Computed values

Br6CrRu (space group P-62m, no. 189) by r2SCAN+U+rVV10 → magnetic moment 0.0 μB/atom
CrCuF5 (space group C2/c, no. 15) by DFT (r2SCAN) → magnetic moment 0.0 μB/atom